Q: What does PBEsol give for Ru3ZrB in Pm-3m, no. 221?
A: The lowest q = 0 optical phonon frequency ν_opt (minus sign if imaginary) is 148.3 cm⁻¹.

Q: What does r2SCAN give for Al3In3P5As in P3m1, no. 156?
A: The lowest q = 0 optical phonon frequency ν_opt (minus sign if imaginary) is 38.30 cm⁻¹, the orientation-averaged phonon thermal conductivity at 300 K is 24.21 W/(m·K), the phonon thermal conductivity perpendicular to the c-axis at 300 K is 30.53 W/(m·K) and the average lattice thermal conductivity of the isotopically pure crystal at 300 K is 24.27 W/(m·K).